Simulation summary

r2SCAN+rVV10 run on rhombohedral LaFrS2 (R3m) finished: mass per unit volume = 5.34 g cm⁻³, energy relative to competing phases = 20 meV/atom
HSEsol run on cubic CuCs2SbCl6 finished: formation energy from the elements = -1.40 eV/atom
r2SCAN+rVV10 with independent particles and HSE06's gap, where absorption reaches 1 per μm run on BiAl4Se5 (Pmm2), gap: HSE06, wavelength: 589, thickness: 500 (remark: by direct transitions alone, 0.66 eV above the indirect gap) finished: threshold energy hν for an absorption coefficient of 1 per micron = 2.23 eV
r2SCAN+U run on tetragonal CrMgO2 (I4/mcm) finished: mass per unit volume = 4.19 g cm⁻³, energy relative to competing phases = 236 meV/atom
r2SCAN+rVV10 run on CsTi2O3N (P-1) finished: net magnetization = 0.00 μB/atom
PBE run on orthorhombic Al7Y3Li4 (Immm) finished: mass per unit volume = 2.95 g cm⁻³, energy relative to competing phases = 100 meV/atom, cohesive energy = 3.35 eV/atom, Fermi-level density of states = 0.58 per eV per atom
r2SCAN run on Fe2Se3 (Cc) finished: atomic volume = 24.4 Å^3/atom
r2SCAN+rVV10 run on Sr2LaTaO6 (P21/c) finished: mass per unit volume = 6.58 g cm⁻³, energy relative to competing phases = 8 meV/atom, cohesive energy = 6.78 eV/atom
r2SCAN+U run on orthorhombic RbMnCl3 (rubidium manganese trichloride) (Imma) finished: net magnetization = 0.00 μB/atom
r2SCAN run on monoclinic BeVLiH5 (C2/c) finished: maximum magnetic moment on an individual atom = 1.65 μB, magnetization = 0.00 T, ferromagnetic stabilization energy relative to the lowest competing magnetic order = -155 meV per magnetic atom
r2SCAN, under hydrostatic pressure run on rhombohedral Mg2H13B3 (R32) finished: bulk modulus B under hydrostatic conditions = 9 GPa
r2SCAN run on cubic Sc2Mg3Si3O12 (Ia-3d) finished: atomic volume = 10.4 Å^3/atom
r2SCAN run on triclinic Li8Sb2O9 (P-1), non-spin-polarized finished: formation energy from the elements = -2.03 eV/atom
r2SCAN+U run on trigonal Mn5Rb2O9 (P-3m1) finished: mass per unit volume = 4.47 g cm⁻³
r2SCAN run on Be7P2Se4 (P-4m2) finished: net magnetization = 0.00 μB/atom
PBEsol run on orthorhombic Pt3NdSi2 (Imma) (remark: 4f moments left out) finished: net magnetization = 0.00 μB/atom
r2SCAN+rVV10 run on α-Ga2O3 (R-3c) finished: formation energy from the elements = -2.14 eV/atom [experimental value: Ga2O3 (C2/m): formation enthalpy -1083.5 kJ/mol (298 K)]
HSE06 run on monoclinic CuTe2Cl (P2_1) finished: theoretical direct gap Eg^dir = 1.77 eV
r2SCAN+rVV10 run on trigonal CuY2Te3Cl (P3m1) finished: atomic volume = 29.3 Å^3/atom
PBE run on orthorhombic AlCuNb (Cmcm) finished: net magnetization = 0.00 μB/atom
r2SCAN+U run on trigonal WNiHg2O6 (P312) (remark: the magnetic order is undecided) finished: maximum magnetic moment on an individual atom = 1.68 μB, magnetization = 0.08 T, ferromagnetic stabilization energy relative to the lowest competing magnetic order = 0.0 meV per magnetic atom
r2SCAN run on Fe3Se4 (P-42m) finished: maximum magnetic moment on an individual atom = 3.31 μB, magnetization = 0.00 T, ferromagnetic stabilization energy relative to the lowest competing magnetic order = -459 meV per magnetic atom [experimental value: Fe3Se4 (monoclinic, NiAs type with ordered vacancies, C2/m): saturation magnetisation 0.101 T (single crystal, 90 K, torque); Fe3Se4 (monoclinic, pseudo NiAs type, C2/m): ordered moment 2.27 μB (powder, for Fe, 4.2 K, Fe(2) site, 4(i), neutron diffraction)]
optB86b-vdW run on rhombohedral BiBO3 (bismuth orthoborate) (R-3c) finished: mass per unit volume = 6.77 g cm⁻³, energy relative to competing phases = 20 meV/atom
r2SCAN run on Ba2B6O11 (Fdd2) finished: theoretical direct gap Eg^dir = 6.19 eV
r2SCAN run on hexagonal ZnPtPa (P6_3/mmc) (remark: the magnetic order is undecided) finished: net magnetization = 0.31 μB/atom
r2SCAN+U run on Mn2TiIrO6 (R3) finished: mass per unit volume = 6.76 g cm⁻³, Fermi-level density of states = 0.312 per eV per atom
r2SCAN run on hexagonal In3Pt2Sr (P6/mmm) finished: mass per unit volume = 10.09 g cm⁻³, energy relative to competing phases = 65 meV/atom, cohesive energy = 4.09 eV/atom, Fermi-level density of states = 0.47 per eV per atom
PBE run on hexagonal Ga2Au6Mg (P-62m) finished: net magnetization = 0.00 μB/atom
PBEsol run on Pr2Lu4O9 (Cm) (remark: 4f moments left out) finished: net magnetization = 0.00 μB/atom
r2SCAN+U+rVV10 run on triclinic NiMnO6H6 (P1) finished: atomic volume = 7.7 Å^3/atom
PBE run on LuNbNS (P63mc) finished: mass per unit volume = 8.88 g cm⁻³, energy relative to competing phases = 221 meV/atom, cohesive energy = 6.21 eV/atom, Fermi-level density of states = 0.45 per eV per atom
r2SCAN+rVV10 run on BaGa(BO3)F2 (P63/m) finished: mass per unit volume = 5.18 g cm⁻³, energy relative to competing phases = -24 meV/atom, cohesive energy = 5.84 eV/atom